First-principles data

Formula; Space group; Case; Functional; Strain energy [meV/atom]; Average in-plane stress (tensile positive) [GPa]
YBi₂O₄Cl; P4/mmm; under biaxial strain of +0.75% in the (110) plane; GGA-PBEsol; 0.774; 1.278